Computed values

According to SevenNet-0+D3(BJ) (machine-learned potential), the point defect Ge_N (site 1 of 2) in AgC₄N₃ [Ima2, no. 46] (1 of 12 replaced) (remark: doubtful: it relaxed to a cell whose proportions differ from the given one's by over 8%) has a substitution energy E_sub of 1.91 eV.